PBEsol run on NaFeO3 in R-3 finished: max. atomic moment = 1.98 μ_B, μ0M = 0.00 T, energy gain of the FM state over the most stable alternative spin configuration = -178 meV per magnetic atom
r²SCAN+U run on K2UTcO6 in Fm-3m finished: max. atomic moment = 1.58 μ_B, μ0M = 0.00 T, energy gain of the FM state over the most stable alternative spin configuration = -46 meV per magnetic atom
r²SCAN run on zinc fluorogermanate in R-3 finished: average volume per atom = 11.8 Å³/atom
r²SCAN run on orthorhombic germanium(II) sulfide in Pnma finished: magnetization M = 0.00 μB per atom
the Bethe-Salpeter equation (on r²SCAN's bands) run on BaMgNH in P4/nmm, gap: HSE06 finished: BSE binding energy of the lowest singlet exciton = 0.319 eV, splitting between the lowest singlet and the lowest bright exciton = 314 meV, singlet–triplet energy gap ΔEST = 6.8 meV
PBE run on ZrNbSi in I4/mmm finished: density ρ = 6.46 g cm⁻³, cohesive energy = 6.67 eV per atom, D(EF) = 0.47 per eV per atom
r²SCAN run on ordered Ga1.5Al1.5O3N in R-3m finished: shear elastic modulus = 126 GPa, elastic modulus (E) = 317 GPa
r²SCAN run on Nb5W2Re2Sn in R-3m finished: average volume per atom = 17.1 Å³/atom
r²SCAN run on GdAuSn in P6_3mc finished: shear elastic modulus = 46 GPa, elastic modulus (E) = 117 GPa
G0W0@r²SCAN run on Li2Cd(CO3)2 in R-3 finished: G0W0-corrected r2SCAN minimum direct band gap = 7.46 eV, offset of the smallest direct gap above the band gap in G0W0 starting from r2SCAN = 0.88 eV
DD-r²SCANH with spin-orbit coupling run on β-hafnium nitride bromide finished: theoretical bandgap energy = 3.29 eV
r²SCAN run on gadolinium dioxycarbonate in Cmcm finished: average volume per atom = 12.7 Å³/atom